- a Ge dangling bond (backed by two Ge and one O) with B in place of the Ge near the interface of HfO2 on Ge(001), 0.3 Å into the Ge from interface 2, the lower (001) face of Ge against HfO2: HISS (remark: one site in one model; not checked against measurements) passivation reaction energy (negative if exothermic) exchanging atoms with α-rhombohedral B and Ge (Fermi level at mid-gap of Ge) 0.06 eV